| Crystal | System | Method | Remark | Result |
|---|---|---|---|---|
| oxygen interstitial in the subsurface region of Ti(0001) | areal oxygen concentration 1.9 nm⁻², lowest-energy configuration with the atom 2.15–4.3 Å below the surface | rev-vdW-DF2 | magnetic, but relaxed without spin | largest displacement of a host atom 0.11 Å; strain energy of the host lattice 0.06 eV |
| transition state for diffusion of H into the Si/Ti-terminated C54-TiSi2(131) surface | axes a < b < c, the most weakly bound atom of an adsorbed layer of 9.5 H atoms/nm² (7 per cell), with the others left on the surface, between its most stable site on the surface and that up to 2.15 Å deep | rev-vdW-DF2 | - | largest displacement of a host atom (in the cell, from all its H atoms together) 0.73 Å; strain energy of the host lattice (in the cell, from all its H atoms together) 1.13 eV |
| atomic N adsorbate on the Cu(111) slab | 3 N adatoms per cell (5.9 nm⁻²), the most weakly bound one in its preferred site while the rest remain adsorbed | rev-vdW-DF2 | this atom moved to a lower site on the surface, so it may no longer be the most weakly bound; metastable, as a structure with two adatoms bonded lies lower | largest displacement of a host atom (in the cell, from all its N atoms together) 0.98 Å; strain energy of the host lattice (in the cell, from all its N atoms together) 2.91 eV |
| H adatom on the ferromagnetic Ni(111) surface | 5 H adatoms per cell (10.5 nm⁻²), the most weakly bound one in its preferred site while the rest remain adsorbed | rev-vdW-DF2 | - | largest displacement of a host atom (in the cell, from all its H atoms together) 0.10 Å; strain energy of the host lattice (in the cell, from all its H atoms together) 0.06 eV |
| the transition state for diffusion of H into the TiN(100) surface | the most weakly bound atom of an adsorbed layer of 9.8 H atoms/nm² (7 per cell), with the others left on the surface, between its most stable site up to 2.15 Å deep and that 2.15 to 4.3 Å deep | rev-vdW-DF2 | - | largest displacement of a host atom (in the cell, from all its H atoms together) 0.24 Å; strain energy of the host lattice (in the cell, from all its H atoms together) 1.18 eV |
| atomic H on the stepped Ru(10-15) surface | the most weakly bound atom of an adsorbed layer of 9.9 H atoms/nm² (10 per cell), with the others left on the surface, most stable site | rev-vdW-DF2 | - | largest displacement of a host atom (in the cell, from all its H atoms together) 0.08 Å; strain energy of the host lattice (in the cell, from all its H atoms together) 0.19 eV |
| atomic N adsorbate on the Pt(111) slab | 5 N adatoms per cell (10.6 nm⁻²), the most weakly bound one in its preferred site while the rest remain adsorbed | rev-vdW-DF2 | metastable, as a structure with two adatoms bonded lies lower | largest displacement of a host atom (in the cell, from all its N atoms together) 0.48 Å; strain energy of the host lattice (in the cell, from all its N atoms together) 0.60 eV |
| S adatom on the Al-terminated Al₃Ti(110) surface | lowest-energy site at a coverage of 1.4 S/nm² | rev-vdW-DF2 | - | largest displacement of a host atom 0.23 Å; strain energy of the host lattice 0.28 eV |